Simulation summary

r²SCAN molecular dynamics gives the Ga primary knock-on atom (PKA) in cubic GaP in F$\bar{4}$3m (4 P nearest neighbours, 144-atom supercell at 0 K, initial velocity ~3° from [111] and 3° from the vector to one of those neighbours, aimed to miss the P atom 2.4 Å ahead by 0.1 Å) a max. KE of any other atom (E$_{PKA}$ = 6.91 eV) of 3.8 eV, a max. KE of any other atom (E$_{PKA}$ = 8.29 eV) of 4.7 eV, a max. KE of any other atom (E$_{PKA}$ = 9.95 eV) of 5.8 eV, a max. KE of any other atom (E$_{PKA}$ = 11.9 eV) of 7.2 eV, a max. KE of any other atom (E$_{PKA}$ = 13.1 eV) of 8.1 eV and a max. KE of any other atom (E$_{PKA}$ = 14.3 eV) of 8.9 eV.

r²SCAN molecular dynamics gives the Si primary knock-on atom (PKA) in Si$_{2}$N$_{2}$O (sinoite structure with axes ordered c < b < a, struck atom with 3 N and 1 O neighbours, 200-atom supercell at 0 K, kicked along [-0.32 1 -0.84], 36° from pointing at a bonded neighbour, on a path that misses the O atom 3.6 Å ahead by 1.0 Å) a max. KE of any other atom (E$_{PKA}$ = 74 eV) of 9.4 eV, a max. KE of any other atom (E$_{PKA}$ = 88.7 eV) of 10.7 eV, a max. KE of any other atom (E$_{PKA}$ = 97.2 eV) of 11.3 eV and a max. KE of any other atom (E$_{PKA}$ = 106 eV) of 10.7 eV.